- silver chromium sulfide Ag2CrS3 (#36): r2SCAN+rVV10 theoretical density 4.89 g/cm3, E_hull (compound itself excluded from the hull) 169 meV per atom, crystal binding energy relative to isolated atoms 3.57 eV per atom, total density of states (TDOS) at EF 0.17 per eV per atom
- NaMnOF (#156), element: Mn: PBEsol+U+V average U value from linear response theory 6.07 eV, mean extended Hubbard parameter V for metal–ligand pairs (linear response) 0.91 eV, d character of the VBM (PBEsol+U+V) 32 %
- cadmium indium telluride CdIn2Te4 (#166): r2SCAN+rVV10 calculated E_gap 0.22 eV [experiment: CdIn2Te4 (I-4): band gap 1.15 eV (indirect)]
- lead thorium oxide Pb2Th5O12 (#12): DFT (PBEsol) calculated min. direct gap 2.52 eV
- Ta9C3P2S3 (P3m1): r2SCAN+rVV10 theoretical density 11.90 g/cm3, E_hull (compound itself excluded from the hull) 58 meV per atom, crystal binding energy relative to isolated atoms 7.63 eV per atom, total density of states (TDOS) at EF 0.26 per eV per atom
- potassium uranium ruthenium oxide K2URuO6 (#225): r2SCAN meta-GGA volume 13.5 A^3/atom
- cesium radium barium bromide Cs2RaBaBr6 (#225): r2SCAN+rVV10 formation enthalpy -2.19 eV per atom
- RbScSiO4 (#159): r2SCAN meta-GGA theoretical density 3.04 g/cm3, E_hull (compound itself excluded from the hull) 32 meV per atom, crystal binding energy relative to isolated atoms 6.07 eV per atom
- tungsten rhodium iridium boride W2RhIr2B5 (#44): r2SCAN meta-GGA G-modulus 186 GPa, Young modulus 465 GPa
- intermetallic YPd (#221): r2SCAN meta-GGA G-modulus 33 GPa, Young modulus 90 GPa
- cubic Ca3PCl3: r2SCAN meta-GGA G-modulus 30 GPa, Young modulus 73 GPa
- lithium vanadium sulfide Li3VS4 (#43): a learned potential, which relaxed it where DFT didn't MLIP-relaxed volume 19.77 A^3/atom, formation energy from geometry optimization with a machine learning interatomic potential alone -1.132 eV per atom, ML-predicted energy above hull at the ML-relaxed geometry 122 meV per atom